{"formula": "tolovkite (IrSbS)", "sg": "P2_13", "xc": "HSE", "calculated VBM–CBM gap [eV]": 2.15}
{"formula": "rock-salt tin selenide", "sg": "Fm-3m", "xc": "GGA-PBE", "calculated VBM–CBM gap [eV]": 0.00, "experiment": "SnSe (Pnma): band gap = 0.9 eV (indirect)"}
{"formula": "MoSi2P4", "sg": "P6_3/mmc", "xc": "G0W0 with spin-orbit coupling", "calculated VBM–CBM gap [eV]": 1.15}
{"formula": "Li5TaO5", "sg": "I-4", "xc": "DD-r2SCANH with spin-orbit coupling", "calculated VBM–CBM gap [eV]": 6.88}